First-principles data

According to revPBE, PbGeI₆ in #149 has a density of states within about 0.2 eV of the Fermi level of 0.799 states/eV per atom.
At the PBEsol+D3(BJ) level, NaBi₂ in #227 (remark: doubtful) shows a density of states within about 0.2 eV of the Fermi level of 0.367 states/eV per atom.
At the PBE level, Ba₃Hf₃Al₂C₂ in #115 shows a density of states within about 0.2 eV of the Fermi level of 0.540 states/eV per atom.
At the PBE level, ordered In₀.₇₅Ga₀.₂₅N in #221 (remark: doubtful) shows a density of states within about 0.2 eV of the Fermi level of 0.108 states/eV per atom.
According to MS2, MnCoPtNi in #47 has a density of states within about 0.2 eV of the Fermi level of 0.797 states/eV per atom, a mean Fermi velocity of 3.533 10⁵ m/s, a spin polarisation near the Fermi level of -26.52 % and a largest spin moment on one atom of 3.424 μB.
At the LDA level, TiCrCSi in #160 (uniaxial strain ε = -1.5% along [0001]) shows a density of states within about 0.2 eV of the Fermi level of 0.909 states/eV per atom and a mean Fermi velocity of 2.289 10⁵ m/s.
At the PBE level, B2 AlNi in Pm-3m (+4.5% biaxial strain in the (111) plane) shows a density of states within about 0.2 eV of the Fermi level of 0.449 states/eV per atom, a mean Fermi velocity of 6.966 10⁵ m/s, an energy relative to the unstrained cell of 48.60 meV/atom and a mean in-plane stress, positive in tension of 13.27 GPa.
At the PBE level, W4C3 in R-3m shows a density of states within about 0.2 eV of the Fermi level of 0.506 states/eV per atom.
According to PBEsol, VNbC2 in R-3m has a density of states within about 0.2 eV of the Fermi level of 0.505 states/eV per atom.
At the LDA level, Re2Cr in P-3m1 (-1.2% biaxial strain in the (10-10) plane) shows a density of states within about 0.2 eV of the Fermi level of 1.074 states/eV per atom, an energy relative to the unstrained cell of 6.861 meV/atom and a mean in-plane stress, positive in tension of -7.034 GPa.
According to PBEsol, NiAs-type IrSn (uniaxial strain ε = +1.5% along [11̄00]) has a density of states within about 0.2 eV of the Fermi level of 0.423 states/eV per atom and a mean Fermi velocity of 7.282 10⁵ m/s.
According to PBE, NiFe in #129 ((110) in-plane biaxial strain of -2%) has a density of states within about 0.2 eV of the Fermi level of 0.891 states/eV per atom, a mean Fermi velocity of 3.016 10⁵ m/s, a largest spin moment on one atom of 2.624 μB, an energy relative to the unstrained cell of 4.787 meV/atom and a mean in-plane stress, positive in tension of -3.499 GPa. When unstrained Fe0.5Ni0.5 (alloy, Fm-3m) is measured, the ordered moment is 2.6 μB (for Fe, neutron diffraction and magnetometry).
According to PBE+SOC, a sheet of tantalum diselenide (under an in-plane biaxial strain of -2%) has a density of states within about 0.2 eV of the Fermi level of 0.737 states/eV per atom.
At the PBEsol level, RbW₂O₆ in #225 ((001) in-plane biaxial strain of -3%) shows a density of states within about 0.2 eV of the Fermi level of 0.136 states/eV per atom, an energy relative to the unstrained cell of 48.97 meV/atom and a mean in-plane stress, positive in tension of -21.41 GPa.
According to PBE, Zn₃AsSb in #221 (remark: doubtful) has a density of states within about 0.2 eV of the Fermi level of 0.906 states/eV per atom.
According to PBEsol, Fe₂Ni in #139 has a density of states within about 0.2 eV of the Fermi level of 0.809 states/eV per atom, a mean Fermi velocity of 3.594 10⁵ m/s, a spin polarisation near the Fermi level of -45.12 % and a largest spin moment on one atom of 2.590 μB.
At the PBEsol level, NbVN₂ in #156 (uniaxial strain ε = +2% along [11̄00]) (remark: doubtful: the average over energy may be far from the value at the Fermi level itself, and can even change the other way) shows a density of states within about 0.2 eV of the Fermi level of 0.574 states/eV per atom.
According to r2SCAN, CdSn₂CuO₄ in #99 (pressure: 2 GPa) (remark: doubtful) has a density of states within about 0.2 eV of the Fermi level of 0.114 states/eV per atom.
According to PBEsol+SOC, KGaCuAs₂ in #115 (remark: doubtful) has a density of states within about 0.2 eV of the Fermi level of 0.197 states/eV per atom.
At the WC level, ordered W₀.₅Mo₀.₅O₃ in #123 (remark: doubtful) shows a density of states within about 0.2 eV of the Fermi level of 0.079 states/eV per atom.
At the LDA level, rocksalt vanadium carbide in #225 shows a density of states within about 0.2 eV of the Fermi level of 0.533 states/eV per atom and a mean Fermi velocity of 4.869 10⁵ m/s.
At the PBE level, zinc-blende GaBi in F-43m (remark: doubtful) shows a density of states within about 0.2 eV of the Fermi level of 0.106 states/eV per atom.
At the BLYP level, Mn₂PtNi₅ in #123 (uniaxial strain ε = -3% along [100]) shows a density of states within about 0.2 eV of the Fermi level of 0.946 states/eV per atom, a spin polarisation near the Fermi level of 7.82 % and a largest spin moment on one atom of 3.150 μB.
At the PBEsol level, Heusler MnRh2Sn in Fm-3m shows a density of states within about 0.2 eV of the Fermi level of 0.495 states/eV per atom, a mean Fermi velocity of 4.140 10⁵ m/s, a spin polarisation near the Fermi level of 5.21 % and a largest spin moment on one atom of 3.718 μB.